Ga2AlPAs2 (I-4m2, #119) by PET-OMAD-S (machine-learned potential) -> ΔE_f -0.4 eV/atom
HfTiGeSi3 (C2) by LDA (remark: doubtful: it includes the strain energy of another functional's geometry) -> ΔE_f -0.6 eV/atom
Ta2SnSe6 (C2/m, #12) by PBE+D3(BJ) -> ΔE_f -0.6 eV/atom
CuAg3Br4 (P-43m, #215) by PBE -> ΔE_f -0.4 eV/atom
β-quartz germanium dioxide by SCAN (remark: doubtful: it includes the strain energy of another functional's geometry) -> ΔE_f -1.7 eV/atom [observed: GeO2 (phase not stated): formation enthalpy = -131.7 kcal/mol (298 K)]
ordered Sn0.375Si0.625 (P-43m, #215) by PET-OMat-S (machine-learned potential) -> ΔE_f 0.1 eV/atom
SrZn4Cu (Cmmm, #65) by PET-OMAD-S (machine-learned potential) -> ΔE_f -0.2 eV/atom
SnSi5 (P21/m, #11) by PET-MAD-S 1.6 (machine-learned potential) -> ΔE_f 0.1 eV/atom
WGe2 (I4/mmm) by optB86b-vdW -> ΔE_f 0.0 eV/atom
ordered Hf0.25Ti0.75 (P4/mmm, #123) by MACE-MPA-0 (machine-learned potential) -> ΔE_f 0.1 eV/atom
Hf6NbN7 (R-3m, #166) by PET-OMAD-S (machine-learned potential) -> ΔE_f -1.8 eV/atom
BiSb3Se4Te2 (Pm, #6), 2D sheet, 1 layer by r2SCAN+D3(BJ) -> ΔE_f -0.2 eV/atom
chalcopyrite BeSiAs2 (I-42d) by PBEsol -> ΔE_f -0.2 eV/atom
PdInSn (P3m1) by MACE-MPA-0 (machine-learned potential) -> ΔE_f -0.3 eV/atom
WMoTe4 (Pm), sheet, 1 layer by LDA (remark: doubtful: it includes the strain energy of another functional's geometry) -> ΔE_f -0.1 eV/atom
Fe2PtNi9 (P-3m1, #164) by r²SCAN (remark: doubtful: it includes the strain energy of another functional's geometry) -> ΔE_f -0.1 eV/atom
ordered In0.5Ga0.5P0.5As0.5 (R3m, #160) by PBE -> ΔE_f -0.3 eV/atom
alpha′-CoFe by PBE -> ΔE_f -0.1 eV/atom
ordered In0.75Al0.125Ga0.125Se (P-42m, #111) by PW91 -> ΔE_f -0.6 eV/atom
ordered HfZrTa0.5Nb0.5N3 (Amm2, #38) by MACE-MPA-0 (machine-learned potential) -> ΔE_f -1.5 eV/atom
SnSi4C5 (R3m) by PBE+D2 (remark: doubtful: it includes the strain energy of another functional's geometry) -> ΔE_f 0.0 eV/atom
scheelite-type calcium tungstate by r²SCAN (remark: doubtful: it includes the strain energy of another functional's geometry) -> ΔE_f -2.8 eV/atom [observed: formation enthalpy = -392.5 kcal/mol, or -2.837 eV/atom (298 K)]
In4B4N4As3P (P3m1, #156) by PBEsol -> ΔE_f -0.1 eV/atom
Ge2RhVTe6, 2D sheet by PBE -> ΔE_f -0.2 eV/atom